* BaPd2S4 (P21/m), I substituting for S (next to 1 S), 1 in 16: r²SCAN calculated energy separation between the highest filled and lowest empty states 0.000 eV
* cubic TiS2 (Fd-3m, No. 227), Ba_Ti, site fraction 1/16: SCAN+rVV10 calculated energy separation between the highest filled and lowest empty states 0.000 eV
* Ga2AsSb (Pmn21, No. 31), Ge_Ga (site 3 of 4), site fraction 1/16: vdW-DF2 calculated energy separation between the highest filled and lowest empty states 0.000 eV
* In3GaP2As2 (R3m), Si substituting for P (site 4 of 4), 1 in 12: LDA calculated energy separation between the highest filled and lowest empty states 0.000 eV
* In3AlAsSb3 (Amm2): PBEsol calculated energy separation between the highest filled and lowest empty states 0.000 eV
* Hg5Se3Te2 (Cm, No. 8), Ga_Hg (site 3 of 3), site fraction 1/15: r²SCAN calculated energy separation between the highest filled and lowest empty states 0.000 eV
* BaTi2Nb2O6 (P4/mmm): r²SCAN+D3(BJ)-ATM calculated energy separation between the highest filled and lowest empty states 0.000 eV
* LiNi2IO6 (R3), neutral Ni-on-I antisite, 40-atom cell: r²SCANh calculated energy separation between the highest filled and lowest empty states 1.365 eV, net μ_spin per cell 3 μB, maximum local spin moment 1.721 μB
* SnGeSe2 (Cm, No. 8), Se_i⁰, calculated in a cell of 48 atoms: PBEsol calculated energy separation between the highest filled and lowest empty states 0.000 eV
* CuHg2GaTe4 (I-4), Zn substituting for Cu, 1 in 5: LDA calculated energy separation between the highest filled and lowest empty states 0.000 eV
* In6N3PAs2 (Cm), C substituting for N (site 2 of 3), 1 in 9: MS-B86bl calculated energy separation between the highest filled and lowest empty states 0.000 eV
* PdSnSe4 (C2/m), Te substituting for Se (next to 2 Pd and 1 Sn), 1 in 24: vdW-DF-cx calculated energy separation between the highest filled and lowest empty states 0.000 eV
* In7NP6 (Cm, No. 8), S_P (site 3 of 3), site fraction 1/12: PBEsol calculated energy separation between the highest filled and lowest empty states 0.000 eV
* Mo4Se3Te5 (Pm, No. 6), V_Se⁰ (site 2 of 3), calculated in a cell of 24 atoms: rev-vdW-DF2 calculated energy separation between the highest filled and lowest empty states 0.168 eV
* Mn2Sn3O8 (C2/m, No. 12), P_O (next to 3 Sn), site fraction 1/16: HISS calculated energy separation between the highest filled and lowest empty states 2.203 eV, net μ_spin per cell 19 μB, maximum local spin moment 4.378 μB
* HfZrS2Se2 (P3m1), Sb substituting for Se (site 4 of 4), 1 in 16: r²SCAN+D3(BJ) (remark: doubtful: the moment doesn't fit the electron count, so bands are partly filled on this k-mesh) calculated energy separation between the highest filled and lowest empty states 0.000 eV
* SnSSe (P63mc, No. 186), Sn_Se⁰, calculated in a cell of 24 atoms: r²SCAN+rVV10 (remark: doubtful: a label or description may not fit the structure that was computed) calculated energy separation between the highest filled and lowest empty states 0.000 eV
* MgVO2 (C2/m, No. 12), Y_Mg, site fraction 1/8: r²SCAN calculated energy separation between the highest filled and lowest empty states 0.000 eV
* cubic HgTe (F-43m, No. 216), Sn_Hg, site fraction 1/16: WC calculated energy separation between the highest filled and lowest empty states 0.151 eV
* La2H2Cl3I (P3m1, No. 156), La_i⁰, calculated in a cell of 32 atoms: HSE06+D3(BJ) calculated energy separation between the highest filled and lowest empty states 0.039 eV, net μ_spin per cell 3 μB, maximum local spin moment 0.336 μB
* Si-III, Bi_Si, 6.25% Bi doping: optPBE-vdW calculated energy separation between the highest filled and lowest empty states 0.000 eV
* Ga7N2P2As3 (P1, No. 1), V_Ga⁰ (site 4 of 7), calculated in a cell of 28 atoms: PBEsol+D3(BJ) calculated energy separation between the highest filled and lowest empty states 0.000 eV
* InGa5P3Sb3 (P1, No. 1): TPSS calculated energy separation between the highest filled and lowest empty states 0.082 eV
* trirutile Ta2VO6, Ga_V, site fraction 1/4: BEEF-vdW (remark: not the ground state; doubtful: the moment doesn't fit the electron count, so bands are partly filled on this k-mesh) calculated energy separation between the highest filled and lowest empty states 0.000 eV
* Cs2NaUCl6 (Fm-3m), Se substituting for Cl, 16.7% Se: HSE06 calculated energy separation between the highest filled and lowest empty states 3.026 eV, net μ_spin per cell 2 μB, maximum local spin moment 2.099 μB
* Ga2Al3N5 (I-4m2, No. 119), N_Ga⁰, calculated in a cell of 50 atoms: r²SCAN calculated energy separation between the highest filled and lowest empty states 0.611 eV
* Ga8P3As2Sb3 (P3m1, No. 156), V_Ga⁰ (next to 4 P), calculated in a cell of 48 atoms: PBEsol calculated energy separation between the highest filled and lowest empty states 0.000 eV
* In7As3Sb4 (Cm, No. 8), V_In⁰ (site 6 of 7), calculated in a cell of 42 atoms: PBEsol calculated energy separation between the highest filled and lowest empty states 0.000 eV
* KGdPdO3 (C2/m), neutral Gd vacancy, 36-atom cell: PBEsol calculated energy separation between the highest filled and lowest empty states 0.000 eV
* Si4Ge3Sn (Cmm2, No. 35), V_Si⁰ (next to 2 Ge and 2 Si), calculated in a cell of 32 atoms: HSE06 calculated energy separation between the highest filled and lowest empty states 0.000 eV
* Ga3AlAs2Sb2 (Amm2, No. 38), Ge_As (next to 2 Al and 2 Ga), 12.5% Ge doping: LDA calculated energy separation between the highest filled and lowest empty states 0.000 eV
* pilsenite (Bi4Te3), Sn_Bi (6-fold site), site fraction 1/16: LDA calculated energy separation between the highest filled and lowest empty states 0.000 eV